Simulation summary

Task: estimate the PET-OMat-S (machine-learned potential) result for Ag2Pt9Ni3Ir2 (space group I4/mmm, No. 139).
Answer: bulk elastic modulus 209 GPa

Q: What does rSCAN give for rock-salt GaP (space group Fm-3m)?
A: The electronic DOS in a window of about ±0.2 eV centered on the Fermi energy is 0.513 states/eV per atom and the ⟨vF⟩ is 8.085 10⁵ m/s.

Task: estimate the rVV10 result for 4Ha-TaSe2.
Answer: electronic DOS in a window of about ±0.4 eV centered on the Fermi energy 0.691 states/eV per atom

Q: What does PET-OMat-S (machine-learned potential) give for Ga6Ir2Zr3Hf (space group R3m, No. 160)?
A: The Voigt–Reuss–Hill shear modulus is 69.70 GPa, the aggregate Young's modulus Y (VRH) is 179.3 GPa, the highest zone-center phonon frequency of the computed cell is 293.3 1/cm, the energy of mixing ΔE_mix (reference states: Hf2IrGa3 and Zr2IrGa3, both in space group R-3m) is 0.520 meV atom⁻¹, the polycrystalline Poisson's ratio ν (Hill average) is 0.286 and the vL (polycrystal) is 4.779 km/s.

Q: What does HSE12s give for a Na substitutional on Ag (site 1 of 2) in BiAg3Se4 (space group I-42m, No. 121) (1 in every 12 substituted)?
A: The electronic DOS in a window of about ±0.4 eV centered on the Fermi energy is 0.132 states/eV per atom.

Q: What does DFT-HSE06 give for a Si substitutional on Al in AlNbZrC (space group P-3m1, No. 164) (1 in every 8 substituted)?
A: The ΔE_sub is -0.22 eV.

Task: estimate the DFT-r2SCAN result for a (10-10) film of Nb3Ti3GeSi2 (thickness: approx. 12 Å, indexing: ordered cell, substitution: Sn for outermost Si).
Answer: computed electronic band gap 0.00 eV

Q: What does DFT-HSE06 give for Sc substituting for Ba (12-fold site) in Ba3SrNb2O9 (space group P-3m1) (1 in 9) (remark: doubtful)?
A: The net μ_spin per cell is 0.500 Bohr magnetons and the highest spin magnetic moment among all atomic sites is 0.063 Bohr magnetons.

Task: estimate the DFT-PBEsol result for Ag2Cs3Cl3Br2 (space group I4/mmm, No. 139).
Answer: directionally averaged hole effective mass (harmonic mean) 0.892 m0

Q: What does DFT-r2SCAN give for ZnAg2SiSe2Te2 (space group Fmm2, No. 42)?
A: The E_f is -0.30 eV/atom.

Task: estimate the DFT-HSE06 result for a neutral missing Hf atom (next to 6 Hf, 1 Mn and 7 Zn) in Zn5MnHf6 (space group Immm, No. 71) (pure-element reservoirs, 24-atom supercell) (remark: doubtful: it includes the strain energy of another functional's geometry).
Answer: E_form 2.03 eV

Q: What does PBEsol+DMFT give for VBr2 (space group P-3m1, No. 164) (remark: not the ground state)?
A: The largest long-lived d-shell local moment in the paramagnetic state is 2.991 Bohr magnetons and the largest instantaneous d-electron local moment is 3.075 Bohr magnetons.

Q: What does DFT-r2SCAN give for Cu3AgZn2Sn2S8 (space group P1)?
A: The cell volume per atom is 20.7 Å^3/atom.

Task: estimate the DFT-r2SCAN result for V2Au (space group Fmmm).
Answer: cell volume per atom 14.6 Å^3/atom

Task: estimate the DFT-PBEsol result for Zn4Pt4La3 (space group Immm, No. 71).
Answer: E_f -0.84 eV/atom

Q: What does rVV10 give for VMoS3Se (space group Cm, No. 8)?
A: The E_f is -0.87 eV/atom.

Q: What does HISS give for the (010) facet of Al2Sr3Ge2 (space group Immm, No. 71) (7.2-Å-thick slab)?
A: The computed electronic band gap is 0.00 eV.

Q: What does DFT (LDA) give for MoAl4 (space group Cm)?
A: The electronic DOS in a window of about ±0.4 eV centered on the Fermi energy is 0.374 states/eV per atom.

Q: What does PET-OMat-S (machine-learned potential) give for AlRbPH (space group P6_3mc, No. 186) (remark: without LO-TO splitting)?
A: The highest Γ-point phonon frequency is 1642 1/cm.

Task: estimate the DFT-r2SCAN result for Ga25In2Hf9 (space group I4/mmm, No. 139) (widely separated impurity pair).
Answer: electronic DOS in a window of about ±0.4 eV centered on the Fermi energy 0.254 states/eV per atom and pair interaction energy (negative = attractive) 0.016 eV

Task: estimate the r2SCAN+SOC result for Rh6Bi3Te8Se (space group P1) (close pair) (remark: doubtful: it includes the strain energy of another functional's geometry).
Answer: pair interaction energy (negative = attractive) 0.030 eV

Q: What does DFT-r2SCAN give for the (010) facet of Y3Si (space group Pnma, No. 62) (9.0-Å-thick slab)?
A: The average nearest-neighbor distance is 2.904 Å, the distance between the top and bottom atomic planes of the slab is 7.898 Å and the shortest nearest-neighbor distance is 2.860 Å.

Q: What does r2SCAN+rVV10 give for a vanadium substitutional on Au in δ-SnAu (1 in every 16 substituted) (remark: doubtful: it includes the strain energy of another functional's geometry)?
A: The ΔE_sub is 0.62 eV.

Q: What does MS-PBEl give for the (100) facet of Ba2O (space group P4/nmm, No. 129) (12.6-Å-thick slab)?
A: The electron work function is 1.95 eV.

Task: estimate the DFT-r2SCAN result for a Cl substitutional on Se (site 2 of 2) in Pt3Se4 (space group R-3m, No. 166) (1 in every 16 substituted) (remark: doubtful: it includes the strain energy of another functional's geometry).
Answer: ΔE_sub 0.06 eV

Q: What does WC give for the (10-11) facet of Sn4CuPd2 (space group R-3m, No. 166) (11.0-Å-thick slab) (remark: doubtful: it includes the strain energy of another functional's geometry)?
A: The E_surf is 0.77 J m-2.

Q: What does PBEsol+DMFT give for a neutral missing vanadium atom (site 1 of 3) in V5KS8 (space group C2/m, No. 12) (calculated in a cell of 28 atoms)?
A: The largest long-lived d-shell local moment in the paramagnetic state is 0.642 Bohr magnetons and the largest instantaneous d-electron local moment is 1.925 Bohr magnetons.

Task: estimate the DFT-r2SCAN result for Cs3RbLi2Sb2 (space group Pm).
Answer: average distance between Cs and its 15 nearest neighbours 4.237 Å and average distance between Rb and its 15 nearest neighbours 4.244 Å

Q: What does r2SCAN+D3(BJ) give for a Zn substitutional on Ta in 1T-TaS2 (25% Zn-doped)?
A: The lattice parameter a is 3.455 Å, the c lattice constant is 5.780 Å, the mean distance between the dopant and its 6 nearest neighbours is 2.485 Å and the relative change in mean atomic volume is 3.124 %.

Q: What does HISS give for the (010) facet of PdPtLa2Mg4 (space group Amm2, No. 38) (8.5-Å-thick slab)?
A: The electronic DOS in a window of about ±0.2 eV centered on the Fermi energy is 0.624 states/eV per atom.

Task: estimate the DFT-PBEsol result for Al2W3NbTa2 (space group C2, No. 5).
Answer: cell volume per atom 16.1 Å^3/atom

Task: estimate the r2SCAN+rVV10 result for SrBaTe2 (space group R-3m, No. 166).
Answer: computed largest energy gap near the Fermi level 1.941 eV and computed energy separation between the highest filled and lowest empty states 1.941 eV